{"compound": "PbSe (lead selenide)", "system": "two-dimensional structure, -1.2% in-plane biaxial strain", "method": "HSEsol", "E_vac − E_VBM [eV]": 4.8}